Simulation summary

PBEsol + harmonic transition-state theory on rescaled r2SCAN geometries and vibrations gives F hopping between interstitial positions in cobalt monosilicide (CoSi) (P2_13) (under 1 bar each of HF and H2, as if the solution stayed dilute and no compound formed) (remark: not checked against measurements) a log₁₀[Φ/(atoms m⁻¹ s⁻¹)] at 100 °C of -65.0, a log₁₀[Φ/(atoms m⁻¹ s⁻¹)] at 400 °C of -28.1 and a log₁₀[Φ/(atoms m⁻¹ s⁻¹)] at 800 °C of -10.8.